Computed values

Compound	Space group	Case	Method	Result
HgAg2GeSOTe2	P1, No. 1	+0.5% biaxial strain in the (001) plane	GGA-PBEsol	longest center-to-vertex distance in the Ag coordination polyhedron 2.978 angstrom; strain perpendicular to the (001) plane -0.739 %
Sn2TiS3Se3	R3, No. 146	-1% uniaxial strain along [11-20]	HSE06+D3	calculated E_g^dir 1.274 eV; elastic strain energy 0.830 meV atom⁻¹; σ (uniaxial, tension positive) -0.995 GPa
Ga2RuHf6	P-62m, No. 189	at 8 GPa	TPSS	average DOS within approximately ±0.2 eV of the Fermi level 0.919 states/eV per atom
C6H9GaF3NO	P21/c	-	HSE06+D3(BJ)	E_f -0.71 eV atom⁻¹